According to GFN1-xTB (tight binding), trigonal GeTi3O8 (P312) (-3% uniaxial deformation along [0001]) (remark: without LO-TO splitting) has a top zone-centre optical mode of 928 cm^-1.